compound, symmetry, functional, Pb s-orbital contribution to the top of the valence band [%]
PbHfF6, Fm-3m, r²SCAN, 38